{"compound": "W7Ta", "space_group": "No. 115", "system": "neutral H interstitial defect (H_i), supercell size: 32 atoms, chemical potential limit: W-rich", "method": "PET-OMat-S (machine-learned potential)", "formation energy [eV]": 0.35}
{"compound": "Mg2Al2S2Se3", "space_group": "P-3m1", "system": "sheet, 2 layers", "method": "rMGGAC", "valence band maximum below the vacuum level [eV]": 5.21}
{"compound": "Rb2In2As2O", "space_group": "C2/m", "system": "(010) surface, 4.3 Å film", "method": "PBEsol", "EA [eV]": 2.07}
{"compound": "Al2NiO4", "space_group": "No. 141", "system": "W incorporated on the Ni sublattice (WNi), 1 in every 4 substituted", "method": "PBEsol", "remark": "doubtful", "density of electronic states g(E) within roughly 0.4 eV on either side of the Fermi level [states/eV per atom]": 0.352, "spin polarization P close to the Fermi level [%]": -99.03, "total spin magnetic moment of the cell [μB]": 2}